Simulation summary

Compound	Space group	System	Functional	Result
full-Heusler MnNi2Al	-	-	DFT (PBEsol)	volume 12 Å³ per atom
Al3P2As	P-4m2, #115	under 2 GPa pressure	r2SCAN meta-GGA	volume 21 Å³ per atom
NaScSe2	R-3m, #166	-	DFT (PBEsol)	lowest optical phonon at the zone centre (negative if imaginary) 129.2 cm⁻¹; mean lattice thermal conductivity at 300 K 4.557 W/(m K); lattice thermal conductivity across the c axis at 300 K 5.561 W/(m K); lattice thermal conductivity along the c axis at 300 K 2.550 W/(m K); mean lattice thermal conductivity at 300 K with a single isotope of each element 4.653 W/(m K)
HfAgZn	P-6m2, #187	-	SevenNet-0 (machine-learned potential)	energy of formation -0.1 eV per atom
Fe3GaAl2	P4/mmm, #123	-	DFT-LDA	net moment 0.3 μB per atom
Al3GaC2O2	Fmm2, #42	uniaxially strained by +1.6% along [010], zero transverse strain	r2SCAN meta-GGA	static permittivity 13
MgY2Rh	P4/mmm, #123	-	LAK	computed band gap 0.0 eV
SrMg4Sc	F-43m, #216	-	r²SCAN+D3(BJ)	density of states within about 0.2 eV of the Fermi level 0.725 states/eV per atom
ZnSnAsSb	R3m, #160	-	r²SCAN+D3(BJ)	energy of formation -0.1 eV per atom
Cu3TiS2Te2	Cmm2, #35	-	MS-PBEl	density of states within about 0.2 eV of the Fermi level 0.536 states/eV per atom
Ag4Au2In	Cm, #8	-	r2SCAN meta-GGA	density of states within about 0.4 eV of the Fermi level 0.264 states/eV per atom; highest zone-centre vibration of the computed cell 142.9 cm⁻¹; energy of mixing from Ag6In and Au6In in the C2/m structure -53.76 meV/atom
Rh5Cd	P4/mmm, #123	uniaxially strained by +2.4% along [110], zero transverse strain	r²SCAN+rVV10	density of states within about 0.2 eV of the Fermi level 1.298 states/eV per atom; energy relative to the unstrained cell 9.237 meV/atom; uniaxial stress, positive in tension 8.157 GPa